* Ru at the Σ3 (112)[1-10] symmetric tilt grain boundary (coherent twin) in bcc Mo, substituting for Mo, 8.22 solute atoms per nm²: PBEsol + Landauer transport (remark: the same calculation in r2SCAN missed its lab check on pure metals' clean boundaries; the solute changed the boundary's structure; may not be converged) impurity-induced excess boundary resistance (resistance × area) 0.089 fΩ m², specific resistance (resistance × area) 0.737 fΩ m², mean electron reflectivity 47.8 %, conductance per area from the Landauer formula 0.6480 ×10¹⁵ S/m²
* F at the Σ7 [0001] symmetric tilt grain boundary with (21$\bar{3}$0) boundary plane in hcp Ru, substitutional solute on the Ru site, 3.28 atoms nm⁻²: r²SCAN + Landauer transport (remark: this method missed its lab check on pure metals' clean boundaries; the solute changed the boundary's structure) impurity-induced excess boundary resistance (resistance × area) 0.037 fΩ m², specific resistance (resistance × area) 0.614 fΩ m², mean electron reflectivity 47.3 %, conductance per area from the Landauer formula 0.7714 ×10¹⁵ S/m²
* carbon impurity at a Σ13 (510)/[001] symmetric tilt grain boundary in face-centered cubic copper, at interstitial sites, 3.07 atoms nm⁻² of solute: PBEsol + Landauer transport (remark: the same calculation in r2SCAN missed its lab check on pure metals' clean boundaries; may not be converged) impurity-induced excess boundary resistance (resistance × area) 0.303 fΩ m², specific resistance (resistance × area) 0.415 fΩ m², mean electron reflectivity 32.0 %, conductance per area from the Landauer formula 0.7708 ×10¹⁵ S/m²